Simulation summary

* orthorhombic Al3Pt (Pnma, orthorhombic), (100) surface, 13.7 Å film: PBEsol calculated energy band gap 0.00 eV
* orthorhombic Cd3Mg2Se2Te3 (Imm2, orthorhombic), (010) surface, 6.7 Å film: HSE06 calculated energy band gap 2.30 eV
* ZnInF6 (R-3): LDA calculated energy band gap 0.00 eV
* CaPdZn2Ge (Imm2), (100) surface, 4.1 Å film: r²SCAN calculated energy band gap 0.00 eV
* monoclinic ordered WTe1.25S0.75 (Cm, monoclinic): optPBE-vdW calculated energy band gap 0.81 eV
* face-centered cubic Pd, (311) surface, 3.5 Å film: vdW-DF-C09 calculated energy band gap 0.00 eV [measured: bulk Pd (Fm-3m): band gap 0 eV (a metal, no gap)]
* trigonal C2CrMo3N2 (P3m1, trigonal), (11-20) surface, 7.0 Å film: PBEsol calculated energy band gap 0.00 eV
* Ca2Ag (P-62m), (10-10) surface, 14.1 Å film: r²SCAN calculated energy band gap 0.00 eV